Calculated properties

| crystal | system | functional | remark | result |
|---|---|---|---|---|
| amorphous Ga-Zn oxide (Ga:Zn = 1:2) | O atom (bonded to 1 Ga and 3 Zn; 2.59 Å from the defect) at interstitial H (charge +1; as a hydroxyl; nearest metals Zn at 2.3 Å, Zn at 2.4 Å, Ga at 2.6 Å, Zn at 2.7 Å and Zn at 3.1 Å) | HSE06 on r2SCAN geometries | such values missed their lab check; a learned potential made the glass; includes a lasting rearrangement of the glass; the sign means little, as η is near 1 | oxygen-17 quadrupolar coupling C_Q 2.72 MHz |
| lone Os ad-atom on Al(111) | - | transition-state theory on PBEsol | the same calculation in r2SCAN+rVV10 missed its lab check on barriers; it's partly embedded in the top layer; the prefactor is assumed, and may be tenfold off | surface-diffusion hop rate per path, lowest-barrier direction, 25 °C 14000 s⁻¹; surface-diffusion hop rate per path, lowest-barrier direction, 100 °C 980000 s⁻¹; surface-diffusion hop rate per path, lowest-barrier direction, 250 °C 1.3e+08 s⁻¹; surface-diffusion hop rate per path, lowest-barrier direction, 400 °C 2.1e+09 s⁻¹ |